Sr2NiSbO6 (space group I4/m) / r²SCAN / total magnetic moment per atom: 0.1 μB per atom
CaLu2S4 (space group Pnma) / r²SCAN / total magnetic moment per atom: 0.0 μB per atom
Ba2AgNbO6 (space group Fm-3m) / r²SCAN / total magnetic moment per atom: 0.0 μB per atom
TiNi6Al (space group P4/mmm) / r²SCAN (remark: the magnetic order is undecided) / total magnetic moment per atom: 0.1 μB per atom